Simulation summary

HSE06 on r2SCAN geometries gives an In atom (bonded to 5 O; 3.88 Å from the defect) at an O vacancy holding two H (charge +2; as one H on metal and a hydroxyl; the missing O was bonded to 1 In and 2 Ga; nearest metals Ga at 2.0 Å, Ga at 2.1 Å, In at 2.4 Å, In at 3.0 Å and Ga at 3.7 Å) in amorphous In-Ga-O with In:Ga = 2:1 (remark: such values missed their lab check, which had only other elements; a learned potential made the glass) a ¹¹⁵In quadrupole coupling C_Q (eQV_zz/h) of 137 MHz. HSE06 on r2SCAN geometries gives an In atom (with a share of the trapped electrons; neighbours O at 2.11, 2.18 and 2.20 Å; nearest metal Zn at 2.90 Å; 1.57 Å from the defect) at an O vacancy (charge 0; the missing O was bonded to 2 In and 2 Zn; nearest metals In at 1.6 Å, Zn at 1.9 Å, In at 2.2 Å, Zn at 2.7 Å and In at 3.8 Å) in amorphous In-Zn-O with In:Zn = 5:1 (remark: such values missed their lab check, which had only other elements; a learned potential made the glass; it may ionize in a larger cell) a ¹¹⁵In quadrupole coupling C_Q (eQV_zz/h) of -140 MHz and an EFG asymmetry parameter η of 0.73. r²SCAN predicts that an In atom (bonded to 6 O; to 5 O without the defect; 3.84 Å from the defect) at an O vacancy (charge 0; the missing O was bonded to 1 In, 1 Ga and 1 Zn; nearest metals Ga at 1.5 Å, In at 1.8 Å, Zn at 2.5 Å, Ga at 3.3 Å and Ga at 3.5 Å) in a-InGaZnO (In:Ga:Zn = 1:4:1) (remark: such values missed their lab check, which had only other elements; a learned potential made the glass) has a ¹¹⁵In quadrupole coupling C_Q (eQV_zz/h) of 190 MHz and an EFG asymmetry parameter η of 0.71. HSE06 on r2SCAN geometries gives an In atom (bonded to 5 O; 3.29 Å from the defect) at an O vacancy holding one H (charge +1; as H on metal; the missing O was bonded to 4 In; nearest metals In at 1.9 Å, In at 2.3 Å, In at 2.6 Å, In at 2.8 Å and In at 3.3 Å) in amorphous In-Ga-O with In:Ga = 3:1 (remark: such values missed their lab check, which had only other elements; a learned potential made the glass) a ¹¹⁵In quadrupole coupling C_Q (eQV_zz/h) of 149 MHz. LAK on r2SCAN geometries gives an In atom (bonded to 5 O; 3.65 Å from the defect) at an O vacancy with one H 2.9 Å away (charge -1; as H on metal; the missing O was bonded to 1 Ga and 2 Zn; the metals nearest to the vacant site are Ga at 1.5 Å, Zn at 1.7 Å, Zn at 1.8 Å, Zn at 2.7 Å and Ga at 3.3 Å) in a-InGaZnO (In:Ga:Zn = 1:3:6) (remark: such values missed their lab check, which had only other elements; a learned potential made the glass; metals trap two of the electrons, and in HSE06 such forms are almost never as stable as charge +1; the sign means little, as η is near 1) a ¹¹⁵In quadrupole coupling C_Q (eQV_zz/h) of -128 MHz. r2SCAN with semicore states gives an In atom (bonded to 5 O at 2.09 to 2.23 Å) (the higher in coupling of 2 such) in amorphous-phase In2O3 (defect-free, melt-quenched sample 7) (remark: such values missed their lab check, which had only other elements; a learned potential made the glass) a ¹¹⁵In quadrupole coupling C_Q (eQV_zz/h) of 285 MHz. LAK on r2SCAN geometries gives an In atom (bonded to 6 O at 2.10 to 2.37 Å) in a-InGaZnO (In:Ga:Zn = 3:2:1) (defect-free, melt-quenched sample 3) (remark: such values missed their lab check, which had only other elements; a learned potential made the glass) a ¹¹⁵In quadrupole coupling C_Q (eQV_zz/h) of 149 MHz. LAK on r2SCAN geometries predicts that an In atom (bonded to 6 O at 2.08 to 2.30 Å) in amorphous In-Zn oxide (In:Zn = 2:1) (defect-free, quenched sample 3) (remark: such values missed their lab check, which had only other elements; a learned potential made the glass) has a ¹¹⁵In quadrupole coupling C_Q (eQV_zz/h) of -167 MHz. r2SCAN with semicore states gives an In atom (bonded to 5 O at 2.09 to 2.16 Å) in amorphous In-Ga-O with In:Ga = 1:1 (defect-free, melt-quenched sample 8) (remark: such values missed their lab check, which had only other elements; a learned potential made the glass) a ¹¹⁵In quadrupole coupling C_Q (eQV_zz/h) of 163 MHz. HSE06 on r2SCAN geometries gives an In atom (bonded to 6 O; 2.88 Å from the defect) at interstitial H (charge +1; as a hydroxyl; nearest metals In at 2.5 Å, In at 2.5 Å, Ga at 2.5 Å, Ga at 2.5 Å and In at 2.9 Å) in a-InGaZnO (In:Ga:Zn = 2:1:1) (remark: such values missed their lab check, which had only other elements; a learned potential made the glass) a ¹¹⁵In quadrupole coupling C_Q (eQV_zz/h) of 229 MHz. r²SCAN predicts that an In atom (bonded to 6 O; 3.54 Å from the defect) at an O vacancy (charge +2; the missing O was bonded to 3 In and 1 Zn; nearest metals Zn at 2.1 Å, In at 2.2 Å, In at 2.4 Å, In at 2.6 Å and In at 3.5 Å) in amorphous In-Ga-Zn oxide (In:Ga:Zn = 2:1:3) (remark: such values missed their lab check, which had only other elements; a learned potential made the glass; includes a lasting rearrangement of the glass) has a ¹¹⁵In quadrupole coupling C_Q (eQV_zz/h) of -215 MHz and an EFG asymmetry parameter η of 0.37. HSE06 on r2SCAN geometries gives an In atom (bonded to 5 O; 3.97 Å from the defect) at an O vacancy with one H 2.8 Å away (charge -1; as H on metal; the missing O was bonded to 3 In and 1 Ga; the metals nearest to the vacant site are Ga at 1.4 Å, In at 2.0 Å, In at 2.5 Å, In at 3.6 Å and Ga at 3.9 Å) in a-InGaZnO (In:Ga:Zn = 3:1:1) (remark: such values missed their lab check, which had only other elements; a learned potential made the glass; metals trap two of the electrons, and in HSE06 such forms are almost never as stable as charge +1) a ¹¹⁵In quadrupole coupling C_Q (eQV_zz/h) of 161 MHz.